Calculated properties

Q: What does PBE+D3(BJ) give for a neutral missing indium atom in indium monosulfide (InS) [C2/m] (36-atom supercell at +1% equibiaxial strain parallel to (001), In-rich growth conditions)?
A: The formation enthalpy is 2.4 eV.

Q: What does optB88-vdW give for a 2D form of WMoTe4 [Pmn2_1] (3-layer slab)?
A: The work function φ is 4.6 eV.

Q: What does GGA-PBEsol give for the chalcopyrite copper aluminum disulfide (110) surface (5.7 Å thick film)?
A: The valence band maximum below the vacuum level is 5.7 eV.

Q: What does PBE0@PBE give for a sheet of Al3GaTe2SeS (remark: doubtful)?
A: The conduction band minimum below the vacuum level is 3.3 eV.

Q: What does PET-OMAD-S (machine-learned potential) give for ZrSc3B2C4 [Amm2]?
A: The V/N is 12 Å³ per atom.

Task: estimate the GGA-PBE result for the Al3InP2Sb2 (010) surface [Cm] (10.6 Å thick film).
Answer: specific surface energy 0.6 J m-2

Q: What does HSE06 give for a sheet of WMo3S8 [Cm] (2 layers) (remark: doubtful)?
A: The valence band maximum below the vacuum level is 5.7 eV.

Q: What does GGA-PBE give for a (111)-cut slab of rhodium (Rh) (approximately 9 Å thick, with Pt on the outermost Rh sites)?
A: The density of states within about 0.2 eV of the Fermi energy is 1.622 states/eV per atom.

Q: What does SevenNet-l3i5 (machine-learned potential) give for MgZn2Al2Si3N8 [Pm]?
A: The bulk modulus B is 180 GPa.

Q: What does GGA-PBEsol give for substitutional tin on the gallium site (site 2 of 4) in Ga6P5N [Cm] (on 1 of 18 sublattice sites)?
A: The calculated HOMO-LUMO gap is 0.000 eV.

Q: What does r²SCAN give for the L10 PdNi (110) surface (7.5 Å thick film)?
A: The density of states within about 0.2 eV of the Fermi energy is 1.186 states/eV per atom, the degree of spin polarisation around E_F is -78.50 % and the maximum site-projected spin moment is 1.077 μ_B.

Task: estimate the LDA result for Ge3Si7 [Cm].
Answer: lattice parameter a 6.685 Å, unit-cell edge length b 3.860 Å and length of lattice vector c 15.90 Å